Calculated properties

formula, symmetry, system, functional, remark, result
monoclinic Pb2SnGeS4, Cm, -, r2SCAN, -, electron effective mass 0.28 m_0
monoclinic CsRbO2, C2/c, -, r2SCAN, -, density ρ 4.25 g/cm3; E_compound − E_competing phases 14 meV per atom
rhombohedral Sr3Hg6Cd5Te2, R-3m, -, r²SCAN+rVV10, -, "rms Fermi velocity 7.93 10⁵ m/s; ρλ product 26.8 10⁻¹⁶ Ω m²; resistivity times electron mean free path along the axis where the product is smallest 18.0 10⁻¹⁶ Ω m²; maximum directional plasma frequency ωp,max 4.86 eV; plasma frequency anisotropy (ωp,max − ωp,min) 4.31 eV"
rhombohedral CdHfF6, R-3, -, r2SCAN, -, volume per atom 17.1 Å³ per atom
orthorhombic V2B3, Cmcm, -, "r²SCAN, from the optical spectrum", -, free-carrier plasma frequency ωp 4.62 eV
CuInSi2As4, I-4, -, "r²SCAN, of the electrons alone, at long wavelengths", -, Δn 0.002; refractive index n 3.660
orthorhombic Sc3IrC4, Immm, -, r2SCAN, -, density ρ 6.69 g/cm3; E_compound − E_competing phases -19 meV per atom; cohesive energy of the solid 6.83 eV per atom; total DOS at the Fermi energy 0.28 per eV per atom
tetragonal AgGa4, P4/mmm, -, r²SCAN+rVV10, -, total magnetic moment per atom 0.00 μB/atom
hexagonal SrGa2As2, P6_3/mmc, -, r2SCAN, -, total magnetic moment per atom 0.00 μB/atom
Cs3CuGe4, Pmmn, -, r2SCAN, -, total magnetic moment per atom 0.00 μB/atom
monoclinic YZr2TaO8, P2/c, -, HSE06, -, calculated bandgap energy 4.99 eV
tetragonal MgHgCd2, I4/mmm, -, r2SCAN, -, E_form -0.06 eV per atom
Li2PdO3, C2/m, -, r2SCAN, -, density ρ 5.18 g/cm3; E_compound − E_competing phases -83 meV per atom; cohesive energy of the solid 4.06 eV per atom
orthorhombic Sc2Hf2O7, Amm2, -, r2SCAN, -, volume per atom 11.5 Å³ per atom
rhombohedral LiPdH2, R-3m, -, r2SCAN, -, density ρ 5.37 g/cm3; total DOS at the Fermi energy 0.095 per eV per atom
trigonal GeTe3I2, P-3m1, -, r2SCAN, -, electron effective mass for density of states calculations 0.32 m_0; smallest principal value of the conduction-band effective mass tensor 0.17 m_0; electron effective mass in the heaviest direction 1.14 m_0; CB to CB+1 separation ΔE at the CBM k-point 0.35 eV; hole DOS mass 4.03 m_0; lowest hole effective mass in any crystal direction 0.57 m_0
SrGaN, P4/nmm, -, linear response in PBEsol, -, electron-phonon coupling strength 0.35
PbIn2Zr2O4, P-3m1, "wavelength: 633, thickness: 10", PBEsol, -, reflectivity difference ΔR between polarisations at λ = 633 nm 52 points
monoclinic KAsP2S6, P2_1, -, r²SCAN+rVV10, -, ε(0) 9.7
hexagonal Mg2HfAl5B4, P-6m2, -, r2SCAN, -, density ρ 4.05 g/cm3; cohesive energy of the solid 4.61 eV per atom; total DOS at the Fermi energy 0.294 per eV per atom
tetragonal Cs2AlBrF4, P4/mmm, -, r²SCAN+rVV10, -, total magnetic moment per atom 0.00 μB/atom
orthorhombic Lu3Ir2Ge3, Cmcm, -, r2SCAN, -, hyperbolic bandwidth 0.00 eV; C*ab 6; CIELAB lightness 71; CIELAB a* 6; colour coordinate b* 1; minimum plasma frequency over polarization directions 2.45 eV
orthorhombic Sr2ZrO4, Pbca, -, "r²SCAN, of the electrons alone, at long wavelengths", -, refractive index n 1.960; Δn 0.018
orthorhombic TaNbO4Br2, Amm2, -, HSE06+D3, -, calculated minimum direct band gap 2.13 eV; density ρ 6.21 g/cm3
monoclinic Sm2SiO4Te, -, -, Boltzmann equation in r²SCAN, -, "relative coherence contribution to the lattice thermal conductivity at 300 K (BTE, r2SCAN) 13 %; r2SCAN BTE lattice thermal conductivity at 300 K, averaged over x, y and z 1.97 W/(m·K); maximum-to-minimum directional phonon thermal conductivity ratio at 300 K from the r²SCAN functional 1.6; lattice thermal conductivity along the least conductive direction at 300 K (r2SCAN) 1.48 W/(m·K); mean relative phonon linewidth at 300 K (r2SCAN) 2.4 %"
WMoSe4, Pmma, -, r2SCAN, -, electron effective mass 0.73 m_0
tetragonal ZrSiSe, P4/nmm, -, PBEsol, -, total magnetic moment per atom 0.00 μB/atom
Zr4CoP, P4/mcc, -, r2SCAN, the magnetic order is undecided, largest local moment 0.28 Bohr magnetons; magnetization 0.01 T; modulus of the electron spin polarization P(EF) 1 %; E(lowest non-FM order) − E(FM) 2 meV per magnetic atom
monoclinic CuTi2Se4, C2/m, -, r²SCAN+rVV10, -, E_form -1.08 eV per atom
trigonal PdPt2S6, P-3m1, -, r²SCAN+rVV10, -, calculated minimum direct band gap 1.03 eV
monoclinic Th6C, C2/m, -, r2SCAN, -, total magnetic moment per atom 0.00 μB/atom
tetragonal Ba4AuHgSb2, P4/mmm, -, PBEsol with the coupling to phonons, -, linear specific heat coefficient 28.92 mJ/(mol K²)